LAK on r2SCAN geometries run on Ga-Zn-O in the amorphous phase (Ga:Zn at. ratio 2:1), Ga atom (bonded to 5 O; 2.51 Å from the defect) at an O vacancy holding one H (charge +1; as H on metal; the missing O was bonded to 3 Ga; nearest metals Ga at 1.6 Å, Ga at 2.7 Å, Ga at 3.2 Å, Ga at 3.4 Å and Zn at 3.4 Å) (remark: such values missed their lab check; a learned potential made the glass) finished: quadrupole interaction constant C_Q of the ⁷¹Ga nucleus = 24.4 MHz
DFT-r2SCAN run on Ag atom inserted into amorphous AlN, q = 0, ensemble mean over amorphous models, lowest-energy site in each (remark: a learned potential made the glass; charge or spin leaves the guest in some cells) finished: Ag Bader charge = -0.08 e, net spin magnetization = 1 μ_B
HSE06 on r2SCAN geometries run on a-In–Ga–Zn–O with cation ratio In:Ga:Zn = 1:1:2, O atom (bonded to 2 In and 1 Ga; 2.42 Å from the defect) at interstitial H (charge -1; as a hydroxyl; nearest metals Zn at 2.4 Å, In at 2.6 Å, In at 2.7 Å, Ga at 2.9 Å and Zn at 2.9 Å) (remark: such values missed their lab check; a learned potential made the glass; it may ionize in a larger cell; metals trap two of the electrons, and in HSE06 such forms are almost never as stable as charge +1; includes a lasting rearrangement of the glass) finished: ¹⁷O quadrupole coupling constant (C_Q) = 4.55 MHz
DFT-r2SCAN run on CoSi2 in Fm-3m, Sc migration by the vacancy mechanism, starting from Sc on Co's site and a vacancy of Co, whose lowest pair has Sc moved to Si's site finished: scandium Bader net charge in the minimum-energy state = 1.50 e, Sc magnetic moment in the lowest-energy configuration = 0 μ_B, defect-induced volume change upon relaxation, lowest-energy state = 11.4 Å³, shortest Sc-Co distance in the lowest-energy state = 2.53 angstrom, shortest Sc-Si distance in the lowest-energy state = 2.60 angstrom
ωB97M-V//ωB97X-D3(BJ) run on gas-phase dissociation SbMe2(OiPr)⁺ → SbMe2 + OiPr⁺ (rearranged) (remark: not checked against measurements) finished: dissociation energy D_0 = 0.57 eV
harmonic transition-state theory on rev-vdW-DF2 run on reaction CuH* + H* → Cu* + H2* on Al/Cu-terminated η2-CuAl(001) (axes b < c < a) (remark: this method missed its lab check on barriers; the saddle is only one stage's, and another may be higher; a lower minimum lies just before the saddle; DFT didn't follow the whole path) finished: log10 k_fwd (s⁻¹ per site, unit coverages) at 200 °C = 4.1, log10 k_fwd (s⁻¹ per site, unit coverages) at 300 °C = 5.7, log10 k_fwd (s⁻¹ per site, unit coverages) at 400 °C = 6.8
DFT-HSE06 run on A-type La2O3, Si replacing La adjacent to N replacing O, charge +1, spin 1/2, on the O site with 6 La at a mean 2.73 Å, about Cs symmetry, nucleus: Si with 4 O at 1.65 to 1.68 Å, part of the defect, 3.62 Å from the atom with the most spin (remark: this charge is never the stable one) finished: Voronoi spin population of the atom = -0.001 electrons
PBEsol + defect scattering theory run on Al5Mo in R-3c, rearranged defect that began as C on Al's site, begun on the 12c Al site (remark: not checked against measurements; a host atom left its site as it relaxed; another form has nearly the same energy) finished: average residual resistivity per at.% over crystal directions, dilute limit = 52.8 μΩ cm per at.%